Computed values

CrSeBr (P3m1) by rVV10 (remark: without LO-TO splitting) -> highest zone-center phonon 281 cm⁻¹
PbSnSSe (R3m) by PBEsol (remark: without LO-TO splitting) -> highest zone-center phonon 226 cm⁻¹
LiCrSe₂ (R3̄m) by PBEsol (remark: without LO-TO splitting) -> highest zone-center phonon 279 cm⁻¹
HgZn₃STe₃ (Amm2) by PBEsol (remark: without LO-TO splitting) -> highest zone-center phonon 277 cm⁻¹
PtCuAl (F4̄3m) by PET-OMat-S (machine-learned potential) (remark: without LO-TO splitting) -> highest zone-center phonon 257 cm⁻¹
Rh₄Co₅ (I4/mmm) by PBEsol (remark: without LO-TO splitting) -> highest zone-center phonon 267 cm⁻¹
ZrAsS (Immm) by LDA (remark: without LO-TO splitting) -> highest zone-center phonon 327 cm⁻¹
LaIr₄Ge₆ (I4̄2m) by PBEsol (remark: without LO-TO splitting) -> highest zone-center phonon 297 cm⁻¹
TiNi₃ (I4/mmm) by PBEsol (remark: without LO-TO splitting) -> highest zone-center phonon 269 cm⁻¹
FeCo4Ga5 (P4/mmm) by PET-OMat-S (machine-learned potential) (remark: without LO-TO splitting) -> highest zone-center phonon 259 cm⁻¹
Mn2Ag2AlS6 (C2/m) by PBEsol (remark: without LO-TO splitting) -> highest zone-center phonon 428 cm⁻¹
Cr₂HfVN₄ (R3m) by PET-OMat-S (machine-learned potential) (remark: without LO-TO splitting) -> highest zone-center phonon 574 cm⁻¹